formula	space group	theory	surface energy [J/m2]
(210)-oriented ThB₁₂ surface	Fm3̄m, no. 225	r2SCAN	2.88
(201)-oriented sigma-Nb₂Ir surface	-	r²SCAN+rVV10	3.22